Ir substituting for P in Ag3PS4 in Pmn21 (1 in 4) was studied in OFR2 (remark: doubtful: it includes the strain energy of another functional's geometry), where its substitution energy equals 1.69 eV.

SrPtAgGa2(100) surface in P4/nmm (t_film = 8.8 Å) was studied in HSE12s, where its calculated band gap equals 0.00 eV.

Within r2SCAN+SOC, W8Ge2GaSi13 in I4mm (close pair) (remark: doubtful: it includes the strain energy of another functional's geometry) is found to have an interaction energy of the pair (negative for attraction) of 0.136 eV.

A neutral Li vacancy (next to 4 Li and 4 Mg) in Li2MgSi in F-43m (64-atom cell) was studied in MVS (remark: doubtful), where its net spin moment of the cell equals 1 μB.

Within r2SCAN+rVV10, MgNiSi(010) surface in Pnma (t_film = 7.9 Å) is found to have a work function of 4.45 eV.

A freestanding sheet of NbS2Br2 was studied in DFT (r2SCAN), where its calculated widest gap near the Fermi level equals 1.880 eV and its calculated gap between filled and empty levels equals 1.880 eV.

Within MACE-MPA-0 (machine-learned potential), Mg2Pb6Te5SSe2 in P1 is found to have a formation energy of -0.58 eV per atom.

Ta4NiP(101) surface in P4/mcc (t_film = 3.8 Å) was studied in DFT (r2SCAN), where its density of states within about 0.2 eV of the Fermi level equals 0.817 states/eV per atom.